Simulation summary

| Compound | Space group | System | Method | Electronic density of states near the Fermi level (within about 0.4 eV) [states/eV per atom] |
|---|---|---|---|---|
| Zr₆N | C2/m | C atom occupying a N lattice site, 1 in 4 | optPBE-vdW | 0.974 |